Computed values

Compound, Symmetry, Theory, Result, expt.
C8H2ClIN2S2Se2, No. 7, r2SCAN+rVV10 shifted to the HSE06 gap, n_b(589 nm) 2.15; principal refractive index at 589 nm (17° from a) 2.33; index of refraction at 589 nm for light polarized 27° from the c-axis 2.87, -
CsCuBr2Cl, No. 139, r2SCAN+rVV10 shifted to the HSE06 gap, refractive index at 589 nm (E ⊥ c) 0.56; RI at 589 nm (along c) 2.09, -
cesium bismuth beryllium chloride CsBiBeCl6, No. 143, r2SCAN shifted to the HSE06 gap + spin-orbit coupling, refractive index at 589 nm (E ⊥ c) 1.86; RI at 589 nm (along c) 1.78, -
lithium manganese indium chloride LiMnInCl6, No. 102, r2SCAN+U shifted to the HSE06 gap, refractive index at 589 nm (E ⊥ c) 1.86; RI at 589 nm (along c) 1.88, -
Mg2BN2Cl, No. 61, r2SCAN shifted to the HSE06 gap, refractive index for 589 nm light polarised parallel to the a-axis 1.80; n_b(589 nm) 1.88; RI at 589 nm (along c) 1.86, -
V3Si2O5(OH)4, No. 157, r2SCAN+U+rVV10 shifted to the HSE06 gap, refractive index at 589 nm (E ⊥ c) 1.76; RI at 589 nm (along c) 1.74, -
SnGe2TeSe2, No. 36, r2SCAN+rVV10 shifted to the HSE06 gap, refractive index for 589 nm light polarised parallel to the a-axis 4.87; n_b(589 nm) 2.91; RI at 589 nm (along c) 3.50, -
protactinium tin selenide PaSnSe3, No. 11, r2SCAN+rVV10 shifted to the HSE06 gap, principal refractive index at 589 nm (40° from b) 2.69; index of refraction at 589 nm for light polarized 25° from the c-axis 2.81; principal refractive index at 589 nm (54° from a) 2.92, -
lithium cerium yttrium sulfide Li4CeY3S8, No. 166, r2SCAN shifted to the HSE06 gap, refractive index at 589 nm (E ⊥ c) 2.25; RI at 589 nm (along c) 2.15, -
bismuth protactinium telluride BiPaTe4, No. 10, r2SCAN+rVV10 shifted to the HSE06 gap, index of refraction at 589 nm for light polarized 9° from the c-axis 3.61; refractive index n for 589 nm light polarised nearly normal to the b–c plane 4.66; n_b(589 nm) 4.70, -
V2OF5, No. 1, r2SCAN+U shifted to the HSE06 gap, refractive index n for 589 nm light polarised nearly normal to the b–c plane 1.69; principal refractive index at 589 nm (40° from b) 1.71; index of refraction at 589 nm for light polarized 41° from the c-axis 2.38, -
rubidium neodymium erbium oxide Rb4Nd3ErO8, No. 166, r2SCAN shifted to the HSE06 gap, refractive index at 589 nm (E ⊥ c) 1.91; RI at 589 nm (along c) 1.83, -
yttrium pyrogermanate, No. 12, r2SCAN shifted to the HSE06 gap, index of refraction at 589 nm for light polarized 6° from the c-axis 1.76; n_b(589 nm) 1.79; refractive index n for 589 nm light polarised nearly normal to the b–c plane 1.79, Y2Ge2O7 (P41212): refractive index = 1.84
Ge(NH3)2F4, P21/c, r2SCAN+rVV10 shifted to the HSE06 gap, index of refraction at 589 nm for light polarized 34° from the c-axis 1.45; principal refractive index at 589 nm (25° from a) 1.46; n_b(589 nm) 1.47, -
Sr2SiSe4, Pnma, r2SCAN+rVV10 shifted to the HSE06 gap, refractive index for 589 nm light polarised parallel to the a-axis 2.22; n_b(589 nm) 2.22; RI at 589 nm (along c) 2.25, -
silver platinum indium oxide AgPtInO4, No. 74, r2SCAN shifted to the HSE06 gap, refractive index for 589 nm light polarised parallel to the a-axis 2.56; n_b(589 nm) 2.49; RI at 589 nm (along c) 2.52, -
cesium tungsten fluoride Cs3WF6, No. 128, r2SCAN+U shifted to the HSE06 gap, refractive index at 589 nm (E ⊥ c) 1.58; RI at 589 nm (along c) 1.59, -
silver magnesium gallium telluride AgMg2GaTe4, No. 121, r2SCAN+rVV10 shifted to the HSE06 gap, refractive index at 589 nm (E ⊥ c) 2.94; RI at 589 nm (along c) 2.89, -
strontium magnesium rhodium oxide Sr2MgRhO6, No. 87, r2SCAN shifted to the HSE06 gap, refractive index at 589 nm (E ⊥ c) 2.35; RI at 589 nm (along c) 1.76, -
C13H6CrO5, No. 2, r2SCAN+rVV10 shifted to the HSE06 gap, principal refractive index at 589 nm (31° from a) 2.00; index of refraction at 589 nm for light polarized 13° from the c-axis 2.28; principal refractive index at 589 nm (19° from b) 3.28, -
C16H15NO3S, P-1, r2SCAN+rVV10 shifted to the HSE06 gap, index of refraction at 589 nm for light polarized 35° from the c-axis 1.74; principal refractive index at 589 nm (11° from a) 1.88; principal refractive index at 589 nm (31° from b) 1.94, -
Cs2SnO2, P212121, r2SCAN+rVV10 shifted to the HSE06 gap, refractive index for 589 nm light polarised parallel to the a-axis 2.09; n_b(589 nm) 2.15; RI at 589 nm (along c) 2.06, -
Pt(IO3)4, No. 2, r2SCAN+rVV10 shifted to the HSE06 gap, principal refractive index at 589 nm (21° from a) 2.20; principal refractive index at 589 nm (24° from b) 2.36; index of refraction at 589 nm for light polarized 31° from the c-axis 2.39, -
francium fluoride FrF3, No. 19, r2SCAN shifted to the HSE06 gap, refractive index for 589 nm light polarised parallel to the a-axis 1.94; n_b(589 nm) 1.93; RI at 589 nm (along c) 1.53, -